Calculated properties

Compound  Space group  System  Functional  Result
Y2Si2O7  P21/m, No. 11  -2% (001) biaxial strain  HSE  calculated band-gap energy 7.10 eV
double perovskite NaLa2TaO6  -  -0.5% (001) biaxial strain  r²SCAN  average volume per atom 13.8 A^3/atom